1. GaInW₂O₈ in Imm2, #44, under an applied pressure of 4.5 GPa: MACE-MPA-0 (machine-learned potential) (remark: without LO-TO splitting) highest phonon wavenumber at q = 0 (without LO–TO splitting) 745 cm-1
2. AgNaY₂S₄ in Pm, #6: r2SCAN formation energy from the elements -1.83 eV per atom
3. AlGa₂InSb₄ in Amm2, #38: PBEsol average volume per atom 30.2 Å³/atom
4. InAl3SbAs3 in P3m1: HSE06 calculated Eg^dir 1.066 eV, direction-averaged hole mass mh (harmonic mean) 0.243 m_e
5. Ru₂YLuSi₂ in P4mm, #99: PET-OMat-S (machine-learned potential) G_Hill 54.81 GPa, modulus of elasticity (Hill average) 139.3 GPa, elastic constant C11 201.8 GPa, elastic constant C12 76.62 GPa, elastic constant C13 62.93 GPa, elastic constant C33 130.0 GPa
6. Sc2AlGaN4 in R3m: r2SCAN formation energy from the elements -1.44 eV per atom
7. Ir₁₀MoTa in C2/m, #12: PBEsol near-Fermi-level density of states (DOS, window half-width ≈ 0.4 eV) 0.674 states/eV per atom, G_Hill 225.1 GPa, modulus of elasticity (Hill average) 560.1 GPa, highest phonon frequency at q = 0 for the cell used in the calculation 221.5 cm-1, MoIr₅–TaIr₅ mixing energy (Cmmm endmembers as reference) -0.038 meV per atom, Poisson's ratio (Voigt–Reuss–Hill average) 0.244
8. scandium orthovanadate (ScVO₄) in Cmcm, #63: PBEsol G_Hill 46.43 GPa, modulus of elasticity (Hill average) 118.2 GPa, ΔE relative to I41/a -4.60 meV per atom, Poisson's ratio (Voigt–Reuss–Hill average) 0.273, longitudinal wave velocity of the polycrystalline aggregate 6.598 km s⁻¹
9. AlB₂N₃ in P3m1, #156, (112̄0) in-plane biaxial strain of +2%, no out-of-plane cell relaxation: r2SCAN average distance from each atom to its closest neighbor 1.612 angstrom, shortest center-to-vertex distance in the B coordination polyhedron 1.545 angstrom, distance from boron to the furthest atom in its first coordination sphere 1.729 angstrom
10. Rh₄TiMg₃ in R3̄m, #166: r2SCAN resistivity ρ at 300 K 6.6 uOhm cm
11. TlRh₂CaSi in I4mm, #107, under an applied pressure of 5 GPa: PET-MAD-S 1.6 (machine-learned potential) average volume per atom 18.5 Å³/atom
12. Cd2HgZnTe4 in P3m1, +4.5% shear strain between [0001] and [11-20]: HISS lowest zone-center optical phonon frequency (negative if imaginary) 23.31 cm-1
13. stannic sulfide (SnS₂) in P2₁, #4: HSE06 average volume per atom 30.8 Å³/atom
14. NiCo₃Nb₂Si₄ in C222, #21: PBEsol formation energy from the elements -0.63 eV per atom
15. NbV₆ in R3̄, #148: MACE-MPA-0 (machine-learned potential) G_Hill 23.41 GPa, modulus of elasticity (Hill average) 67.03 GPa, elastic constant C11 197.5 GPa, elastic constant C12 160.3 GPa, elastic constant C13 144.9 GPa, elastic constant C33 181.2 GPa
16. SnMgAg in I4mm, #107, in the unit cell of AgInSn: PBEsol calculated bandgap 0.00 eV
17. CdMg₃Te₄ in P4̄3m, #215: HSE06 (remark: doubtful: it includes the strain energy of another functional's geometry) CdTe–MgTe mixing energy (F4̄3m endmembers as reference) 0.938 meV per atom
18. CuNiRhHf in Pmmm, #47, (001) in-plane biaxial strain of +1.6%, no out-of-plane cell relaxation: PBEsol near-Fermi-level density of states (DOS, window half-width ≈ 0.2 eV) 0.277 states/eV per atom, mean magnitude of the group velocity on the Fermi surface 3.022 10⁵ m/s, strain energy per atom 9.662 meV per atom, average in-plane stress (tensile positive) 6.828 GPa
19. Mg₃Sr₂O₅ in Immm, #71, +1.6% [001] uniaxial strain, lateral dimensions fixed: r2SCAN (remark: without LO-TO splitting) highest phonon wavenumber at q = 0 (without LO–TO splitting) 573 cm-1
20. CuAg₂W in P4/mmm, #123: PBEsol longitudinal wave velocity of the polycrystalline aggregate 4.420 km s⁻¹, transverse elastic wave velocity in the polycrystal 2.074 km s⁻¹, Debye temperature ΘD from the average sound velocity 282.2 K
21. AlRhZnTa in F4̄3m, #216: PBEsol near-Fermi-level density of states (DOS, window half-width ≈ 0.2 eV) 0.575 states/eV per atom, mean magnitude of the group velocity on the Fermi surface 3.882 10⁵ m/s, G_Hill 38.93 GPa, modulus of elasticity (Hill average) 109.2 GPa, direction-averaged Drude plasma frequency 4.312 eV, ⟨ρλ⟩ (orientational average) 11.08 10⁻¹⁶ Ω m²
22. Pd₂YCa in P4/mmm, #123: PBEsol Debye temperature ΘD from the average sound velocity 257.7 K
23. AuAgBa₂Sb₂ in Pc, #7, ε_[100] = +1%, uniaxial: r2SCAN lattice parameter a 6.827 angstrom, lattice parameter b 6.737 angstrom, unit-cell parameter c 8.978 angstrom, volumetric mass density 7.155 g/cm³, average distance from each atom to its closest neighbor 3.051 angstrom, shortest center-to-vertex distance in the Sb coordination polyhedron 2.758 angstrom
24. AgLiAu₆ in Cmmm, #65: r2SCAN formation energy from the elements -0.20 eV per atom